Simulation summary

the (010) monoclinic Ga2NP surface (Cm) (film thickness 3.5 Å) was studied in HSE, where its mean nearest-neighbour distance equals 1.953 Å, its height difference between the highest and lowest nuclei in the film equals 3.341 Å and its smallest interatomic separation equals 1.840 Å.
the (110) tetragonal Ni2GaSi surface (P4/mmm) (film thickness 3.9 Å) was studied in r²SCAN, where its mean nearest-neighbour distance equals 2.392 Å, its height difference between the highest and lowest nuclei in the film equals 2.118 Å and its smallest interatomic separation equals 2.353 Å.
the (110) tetragonal TiNb4Mo5 surface (P4/mmm) (film thickness 4.5 Å) was studied in r²SCAN, where its mean nearest-neighbour distance equals 2.623 Å, its height difference between the highest and lowest nuclei in the film equals 2.147 Å and its smallest interatomic separation equals 2.597 Å.
Within HSE, the (100) tetragonal In4GaP5 surface (I-4) (film thickness 9.1 Å) is found to have a mean nearest-neighbour distance of 2.469 Å, a height difference between the highest and lowest nuclei in the film of 8.867 Å and a smallest interatomic separation of 2.273 Å.
Within r²SCAN, the (10-10) surface of Ba6NiAu (P-31c) (13.3 Å film) is found to have a mean nearest-neighbour distance of 3.109 Å, a height difference between the highest and lowest nuclei in the film of 11.28 Å and a smallest interatomic separation of 2.973 Å.
Within GGA-PBEsol, the (11-20) AlB2-type CrB2 surface (P6/mmm) (film thickness 4.4 Å) is found to have a mean nearest-neighbour distance of 1.867 Å, a height difference between the highest and lowest nuclei in the film of 3.068 Å and a smallest interatomic separation of 1.703 Å.
Within r²SCAN, the (110) orthorhombic CuZn3Ga surface (Cmcm) (film thickness 8.1 Å) is found to have a mean nearest-neighbour distance of 2.514 Å, a height difference between the highest and lowest nuclei in the film of 7.009 Å and a smallest interatomic separation of 2.479 Å.
Within GGA-PBEsol, the (11-20) surface of SrMg2F6 (P-31m) (5.2 Å film) is found to have a mean nearest-neighbour distance of 1.963 Å, a height difference between the highest and lowest nuclei in the film of 4.218 Å and a smallest interatomic separation of 1.862 Å.
the (11-20) rhombohedral LiTbSe2 surface (R-3m) (film thickness 6.0 Å) was studied in GGA-PBEsol, where its mean nearest-neighbour distance equals 2.692 Å, its height difference between the highest and lowest nuclei in the film equals 4.073 Å and its smallest interatomic separation equals 2.556 Å.
The (100) surface of CdO (I4/mcm) (7.6 Å film) was studied in HSE, where its mean nearest-neighbour distance equals 2.151 Å, its height difference between the highest and lowest nuclei in the film equals 5.277 Å and its smallest interatomic separation equals 2.138 Å.
the (001) tetragonal Sc5SbTe4 surface (I4/m) (film thickness 8.7 Å) was studied in r²SCAN, where its mean nearest-neighbour distance equals 2.840 Å, its height difference between the highest and lowest nuclei in the film equals 6.268 Å and its smallest interatomic separation equals 2.722 Å.
Within GGA-PBEsol, the (110) tetragonal Fe3Co2Pd surface (P4/mmm) (film thickness 5.8 Å) is found to have a mean nearest-neighbour distance of 2.409 Å, a height difference between the highest and lowest nuclei in the film of 4.031 Å and a smallest interatomic separation of 2.344 Å.
Within r²SCAN, the (0001) hexagonal IrAl3 surface (P63/mmc) (film thickness 11.6 Å) is found to have a mean nearest-neighbour distance of 2.501 Å, a height difference between the highest and lowest nuclei in the film of 10.20 Å and a smallest interatomic separation of 2.465 Å.
the (101) tetragonal PtAl4Ge surface (P4/mmm) (film thickness 13.8 Å) was studied in r²SCAN, where its mean nearest-neighbour distance equals 2.512 Å, its height difference between the highest and lowest nuclei in the film equals 11.77 Å and its smallest interatomic separation equals 2.420 Å.
the (100) tetragonal MgY4In3 surface (I4/mmm) (film thickness 10.5 Å) was studied in r²SCAN, where its mean nearest-neighbour distance equals 3.223 Å, its height difference between the highest and lowest nuclei in the film equals 8.250 Å and its smallest interatomic separation equals 3.181 Å.
the (101) tetragonal TaNb4Si3 surface (I4/mcm) (film thickness 9.0 Å) was studied in r²SCAN, where its mean nearest-neighbour distance equals 2.609 Å, its height difference between the highest and lowest nuclei in the film equals 7.767 Å and its smallest interatomic separation equals 2.551 Å.
A (110)-oriented film of RhNiCuGa (~8 Å thick, outermost Cu replaced by Au) was studied in GGA-PBEsol, where its mean nearest-neighbour distance equals 2.482 Å, its thickness between the outermost atoms equals 7.021 Å and its nearest-neighbour separation between a substitutional atom and the host film equals 2.570 Å.
The (100) surface of Co2WSi2 (I4/mmm) (5.3 Å film) was studied in r²SCAN, where its mean nearest-neighbour distance equals 2.248 Å, its height difference between the highest and lowest nuclei in the film equals 3.903 Å and its smallest interatomic separation equals 2.136 Å.
The (110) surface of Ti3AuAl2 (P4/mmm) (6.0 Å film) was studied in r²SCAN, where its mean nearest-neighbour distance equals 2.796 Å, its height difference between the highest and lowest nuclei in the film equals 4.071 Å and its smallest interatomic separation equals 2.782 Å.
Within r²SCAN, the (100) tetragonal RuCo2Cu surface (I-4m2) (film thickness 3.5 Å) is found to have a mean nearest-neighbour distance of 2.454 Å, a height difference between the highest and lowest nuclei in the film of 2.086 Å and a smallest interatomic separation of 2.420 Å.
Within r²SCAN, the (010) monoclinic Hg3SSe2 surface (Cc) (film thickness 12.8 Å) is found to have a mean nearest-neighbour distance of 2.545 Å, a height difference between the highest and lowest nuclei in the film of 11.24 Å and a smallest interatomic separation of 2.479 Å.
the (100) monoclinic Hf2Zr3C5 surface (C2/m) (film thickness 4.7 Å) was studied in r²SCAN, where its mean nearest-neighbour distance equals 2.157 Å, its height difference between the highest and lowest nuclei in the film equals 3.435 Å and its smallest interatomic separation equals 2.131 Å.
Within GGA-PBEsol, a (0001)-oriented film of Pt3Au2 (~12 Å thick ({111} of the parent cubic lattice), outermost Pt replaced by Ni) is found to have a mean nearest-neighbour distance of 2.652 Å and a nearest-neighbour separation between a substitutional atom and the host film of 2.616 Å.
the (001) tetragonal WAl surface (P4/nmm) (film thickness 11.6 Å) was studied in r²SCAN, where its mean nearest-neighbour distance equals 2.692 Å, its height difference between the highest and lowest nuclei in the film equals 9.996 Å and its smallest interatomic separation equals 2.672 Å.